DFT results

beta-Si3N4, Al_Si center by DD-RSH-CAM → nearest-neighbour distance d_NN of Al (neighbour: N), charge 0 1.81 angstrom, Al off-site displacement, q = 0 0.10 angstrom, nearest-neighbour distance d_NN of Al (neighbour: N), charge -1 1.83 angstrom, Al off-site displacement, q = -1 0.02 angstrom